Simulation summary

We ran optB86b-vdW on a Janus H-WSTe monolayer (Te-W-S, S facing up) on a single MoSe<sub>2</sub> layer in AbA CaC registry (stacking written from the bottom layer up, anion sites capitalized, lattice mismatch fully accommodated by strain) (remark: not checked against measurements; sensitive to the choice of valence shells) and found that its relative stacking energy (AbA BcB set to zero) is -9.38 meV per unit cell and its interlayer spacing d (between the facing atomic planes) is 3.336 angstrom. When a parallel bilayer of WSe2 with its upper layer shifted 5/12 of the cell's long diagonal from AbA AbA stacking (sites lettered from the bottom, anions in capitals, AbA BcB is at 1/3) is calculated with r²SCAN+rVV10 (remark: not checked against measurements), the relative stacking energy (AbA BcB set to zero) is 8.17 meV per unit cell, the interlayer spacing d (between the facing atomic planes) is 3.347 angstrom and the potential step (top vacuum minus bottom vacuum) is -30.7 mV. When an R-type MoS<sub>2</sub> homobilayer with AbA AbA stacking (with +4% biaxial strain applied, stacking notation starts at the bottom, capitals mark anions) is calculated with rev-vdW-DF2 (remark: not checked against measurements; sensitive to the choice of valence shells), the relative stacking energy (AbA BcB set to zero) is 82.93 meV per unit cell and the interlayer spacing d (between the facing atomic planes) is 3.634 angstrom. When a two-layer MoSe<sub>2</sub>/WSSe heterostack (bottom to top: MoSe<sub>2</sub>, then S-W-Se, on sites AbA CaC) (stacking written from the bottom layer up, anion sites capitalized, lattice mismatch fully accommodated by strain) is calculated with RPA@PBEsol on r²SCAN+rVV10 geometries (remark: not checked against measurements; sensitive to the layer spacing, which this method didn't relax), the relative stacking energy (AbA BcB set to zero) is 4.31 meV per unit cell.